Task: estimate the DFT-HSE06 result for ZrSn3S6Te2 (space group Cm).
Answer: D(E) averaged from about 0.4 eV below to about 0.4 eV above E$_{F}$ 0.135 states/eV per atom

Q: What does AM05 give for cubic Sc$_{4}$P$_{3}$Se (space group Pm-3m, cubic)?
A: The D(E) averaged from about 0.4 eV below to about 0.4 eV above E$_{F}$ is 0.242 states/eV per atom.

Task: estimate the DFT-PBEsol result for tetragonal AgSrF$_{4}$ (space group I4/mcm, tetragonal).
Answer: D(E) averaged from about 0.4 eV below to about 0.4 eV above E$_{F}$ 0.448 states/eV per atom

Q: What does DFT-r2SCAN give for a substitutional Sb impurity at the Nb site (Sb$_{\mathrm{Nb}}$) in tetragonal NbZr$_{5}$CN$_{5}$ (space group P4/mmm, tetragonal) (1 in 4)?
A: The D(E) averaged from about 0.4 eV below to about 0.4 eV above E$_{F}$ is 0.278 states/eV per atom.

Task: estimate the DFT-r2SCAN result for a substitutional Mn impurity at the Ni site (Mn$_{\mathrm{Ni}}$) (next to 6 Co, 4 Cr and 2 Ni) in orthorhombic Ni$_{3}$Co$_{3}$Cr$_{2}$ (space group Pmmm, orthorhombic) (1 in 12) (remark: doubtful: the cells may be in different spin or electronic states, so their differences needn't come from the stated change).
Answer: D(E) averaged from about 0.4 eV below to about 0.4 eV above E$_{F}$ 1.174 states/eV per atom, electron spin polarization in an energy window around E$_{F}$ 26.73 % and net spin magnetic moment per cell 32.75 μ_B

Task: estimate the HISS result for Pd substituting for Nb in Nb3Ir (space group Pm-3n) (1 in 24).
Answer: D(E) averaged from about 0.4 eV below to about 0.4 eV above E$_{F}$ 0.445 states/eV per atom

Task: estimate the DFT-r2SCAN result for tetragonal Sn$_{6}$Ru$_{4}$Ca (space group I-42m, tetragonal).
Answer: D(E) averaged from about 0.4 eV below to about 0.4 eV above E$_{F}$ 0.640 states/eV per atom

Q: What does DFT-PBEsol give for a neutral Pd vacancy (site 3 of 4) in Mg2TaPd9 (space group P4/mmm) (24-atom cell)?
A: The D(E) averaged from about 0.4 eV below to about 0.4 eV above E$_{F}$ is 0.670 states/eV per atom.

Q: What does SOGGA give for monoclinic Mo$_{2}$Ba$_{4}$SO$_{7}$ (space group C2/m, monoclinic)?
A: The D(E) averaged from about 0.4 eV below to about 0.4 eV above E$_{F}$ is 0.415 states/eV per atom.

Q: What does r2SCAN+D3(BJ) give for orthorhombic Cu$_{2}$Rh$_{5}$ (space group Immm, orthorhombic)?
A: The D(E) averaged from about 0.4 eV below to about 0.4 eV above E$_{F}$ is 1.208 states/eV per atom.

Task: estimate the GFN1-xTB (tight binding) result for Nb2Mo2S7Se (space group Pm).
Answer: D(E) averaged from about 0.4 eV below to about 0.4 eV above E$_{F}$ 0.648 states/eV per atom

Q: What does OFR2 give for monoclinic Mo$_{4}$As$_{3}$P (space group Pm, monoclinic) (remark: doubtful: the average over energy may be far from the value at the Fermi level itself, and can even change the other way)?
A: The D(E) averaged from about 0.4 eV below to about 0.4 eV above E$_{F}$ is 0.639 states/eV per atom.

Q: What does DFT-PBEsol give for neutral N at an interstitial site (N$_{\mathrm{i}}$) in tetragonal RuNb$_{2}$ (space group I4/mmm, tetragonal) (27-atom cell)?
A: The D(E) averaged from about 0.4 eV below to about 0.4 eV above E$_{F}$ is 0.824 states/eV per atom.

Q: What does DFT-r2SCAN give for tetragonal Cr$_{8}$V (space group I4/mmm, tetragonal)?
A: The D(E) averaged from about 0.4 eV below to about 0.4 eV above E$_{F}$ is 0.575 states/eV per atom.

Q: What does HISS give for hexagonal AlCrTiC (space group P-6m2, hexagonal)?
A: The D(E) averaged from about 0.4 eV below to about 0.4 eV above E$_{F}$ is 0.447 states/eV per atom.

Q: What does HSE06+D3(BJ) give for Nb2WMo2S10 (space group Cm)?
A: The D(E) averaged from about 0.4 eV below to about 0.4 eV above E$_{F}$ is 0.242 states/eV per atom.